Crystal, Symmetry, Case, observed, Theory, Remark, Result
film of tetragonal BaTiO₃ (100) on rhombohedral Ba₃Nb₂O₈ (01-12), -, -, -, r2SCAN+rVV10, -, work of separation 1.30 J/m²; shortest distance across 1.87 Å; interface dipole 1.31 eV
fcc Pt (100)/tetragonal SnF₄ (001), -, -, -, r2SCAN+rVV10 with HSE06 band edges, this method failed a lab check: a barrier's change between two metals on one substrate, electron barrier 0.0951 eV; hole barrier 5.45 eV
Ir(001) on HfGeO4(001) (scheelite structure), -, -, -, r2SCAN+rVV10 with HSE06 band edges, -, electron barrier 2.34 eV
film of cubic LaSn₃ (110) on rock-salt LiF (100), -, -, -, r2SCAN+rVV10, -, shortest distance across 2.61 Å; interface dipole 1.24 eV
film of hexagonal Co (0001) on fcc Al (111), -, -, -, r2SCAN+rVV10, -, work of separation 3.56 J/m²; shortest distance across 2.28 Å; contact potential 1.05 eV
orthorhombic SrZnO₂ (001) covered by trigonal GeO₂ (10-10), -, -, -, r2SCAN+rVV10 with HSE06 band edges, -, valence offset (film less substrate) -1.57 eV; conduction offset (film less substrate) 0.00256 eV
film of hexagonal WS₂ (0001) on rhombohedral MoS₂ (0001), -, -, -, r2SCAN+rVV10, -, work of separation 0.363 J/m²; shortest distance across 3.54 Å; interface dipole -0.0322 eV
film of tetragonal PrOI (001) on rock-salt MgO (100), -, -, -, r2SCAN+rVV10, -, work of separation 0.275 J/m²; shortest distance across 3.33 Å; interface dipole -0.0650 eV
"I4/mmm NbPd3(112) on P42/mnm SnO2(100), fit 2", -, -, -, r2SCAN+rVV10 with HSE06 band edges, this method failed a lab check: a barrier's change between two metals on one substrate, electron barrier 0.0369 eV; hole barrier 2.82 eV
fcc Au (111)/tetragonal CaMoO₄ (112), -, -, -, r2SCAN+rVV10 with HSE06 band edges, this method failed a lab check: a barrier's change between two metals on one substrate, electron barrier 1.35 eV; hole barrier 3.47 eV
Sc₃GaO, "Pm-3m, no. 221", partner: Mg(0001), -, r2SCAN meta-GGA, -, work of adhesion to Mg(0001) by r2SCAN 1.86 J/m²
Mo2Ni3P, P4332, -, -, r2SCAN meta-GGA, -, bulk modulus 270 GPa
P-3m1 MgBr2(0001) on P42/mnm MgH2(110), -, -, -, r2SCAN+rVV10 with HSE06 band edges, -, valence offset (film less substrate) -0.724 eV; conduction offset (film less substrate) -0.144 eV
HfRe₃CoIr₃, "P-6m2, no. 187", -, -, r2SCAN meta-GGA, -, largest atomic moment 1.62 μB; magnetisation 0.00 T; size of the spin polarisation at Fermi level 0.00 %; lead of parallel spins over the best other order -23 meV per magnetic atom
"tetragonal AlInP₂ (001) [zincblende (100)] covered by hexagonal WSe₂ (0001), lattice match 4", -, -, -, r2SCAN+rVV10 with HSE06 band edges, -, valence offset (film less substrate) -0.279 eV; conduction offset (film less substrate) -1.05 eV
Co (0001)/SrMoO₄ (112), -, -, -, r2SCAN+rVV10 with HSE06 band edges, -, electron barrier 1.06 eV
"R-3m HgIn(10-14) on Fm-3m SrS(100), fit 2", -, -, -, r2SCAN+rVV10 with HSE06 band edges, this method failed a lab check: a barrier's change between two metals on one substrate, electron barrier 1.23 eV; hole barrier 2.19 eV
trigonal CaMg₂Sb₂ (0001) covered by tetragonal CaHI (001), -, -, -, r2SCAN+rVV10 with HSE06 band edges, -, valence offset (film less substrate) -3.32 eV; conduction offset (film less substrate) -0.584 eV
fcc Al (100)/monoclinic ZrO₂ (111), -, -, "Al on ZrO2: Schottky barrier for electrons = 2.7 eV (ALD film on (100) Si, internal photoemission)", r2SCAN+rVV10 with HSE06 band edges, this method failed a lab check: a barrier's change between two metals on one substrate, electron barrier 0.761 eV; hole barrier 4.44 eV
KInO₂, "R-3m, no. 166", -, -, r2SCAN+rVV10, -, density 5.40 g/cm³; energy above competing phases -136 meV/atom; cohesive energy 4.20 eV/atom
film of fcc Th (110) on orthorhombic MgSiN₂ (010), -, -, -, r2SCAN+rVV10, -, shortest distance across 2.19 Å; interface dipole -0.225 eV
Pnma YAlO3(100) on P42/nmc HfO2(100), -, -, -, r2SCAN+rVV10 with HSE06 band edges, -, valence offset (film less substrate) -1.32 eV; conduction offset (film less substrate) -0.272 eV
HfN (100) contact to monolayer WSSe (Se side down), -, -, -, r2SCAN+rVV10, -, unrelaxed work of separation 0.989 J/m²; spacing 2.97 Å; work function of the contact 2.24 eV; change of vacuum level on adding the sheet 2.14 eV
tetragonal Zr₂Si (211)/hexagonal WS₂ (0001), -, -, -, r2SCAN+rVV10 with HSE06 band edges, this method failed a lab check: a barrier's change between two metals on one substrate, electron barrier 0.591 eV; hole barrier 0.913 eV
film of orthorhombic FeAl₆ (001) on cubic ZnS (110), -, -, -, r2SCAN+rVV10, this method failed a lab check: work of separation, work of separation 0.952 J/m²
I in Cu, -, -, -, r2SCAN meta-GGA, -, slope of the stacking-fault energy -10.1 mJ/m² per at.%; stacking-fault energy of the pure metal 51.1 mJ/m²; volume added per dissolved atom 16.4 Å³
"interface of CaSnO₃ with PbTiO₃, strained to NdGaO₃ (001)", -, -, -, a dielectric-dependent hybrid + spin-orbit coupling, -, hole barrier from the first layer into the second -2.01 eV; calculated first layer's gap 5.32 eV; calculated second layer's gap 2.31 eV
BiMgZnInO₆, "R3, no. 146", -, -, HSE06 hybrid DFT, -, calculated least direct gap 2.41 eV; calculated band gap with spin-orbit coupling 2.36 eV
Tl₂BeIn₄F₈, "P-4n2, no. 118", carriers: holes, -, HSE06 hybrid DFT, -, "hole mass in HSE06, in the lightest direction 1.54 mₑ; hole mass in HSE06, in the heaviest direction 2.64 mₑ; density-of-states mass of the holes in HSE06 1.86 mₑ; assured density-of-states mass of the holes in HSE06 1.86 mₑ; complexity factor of the holes in HSE06 1.1; assured complexity factor of the holes in HSE06 1.1"
orthorhombic Sr₃GeO (010) covered by cubic SrO (100), -, -, -, r2SCAN+rVV10 with HSE06 band edges, -, valence offset (film less substrate) -3.40 eV; conduction offset (film less substrate) 0.713 eV
film of trigonal BaMg₂Sb₂ (10-11) on palmierite-type Ba₃V₂O₈ (01-12), -, -, -, r2SCAN+rVV10, -, work of separation 0.695 J/m²; shortest distance across 2.00 Å; interface dipole 0.942 eV
"film of fcc Al (100) on zircon-type HfSiO₄ (101), lattice match 3", -, -, -, r2SCAN+rVV10, -, shortest distance across 1.79 Å; interface dipole 1.37 eV